Calculated properties

clean RuAl(110), surface Al atom (bonded to 6 Ru and 4 Al, and to Ta of the adsorbate; level with the adsorbate-free surface's top heavy atom; one of 2 alike) beside reacted TaCl5 (split into Cl4Ta (on Al and Ru) and Cl (on Al and Ru)), coverage 1.00 per nm² by r²SCAN ΔSCF on r²SCAN+rVV10 geometries (remark: its lab check passed, but had no case like this; its calibration, in a metal, may not carry over; other products may be lower) → Al 2p3/2 binding energy (referenced to the Fermi level, calibrated to one measured line) 71.91 eV
clean AlN(10-10), surface Al atom (bonded to 3 N, and to C of the adsorbate; 0.1 Å below the adsorbate-free surface's top heavy atom) beside intact adsorbed CO, coverage 1.08 per nm² by r²SCAN ΔSCF on r²SCAN+rVV10 geometries (remark: its lab check passed, but had no case like this; its calibration, in a metal, may not carry over) → Al 2p3/2 binding energy (referenced to the vacuum level of the adsorbate-free surface, calibrated to one measured line) 78.11 eV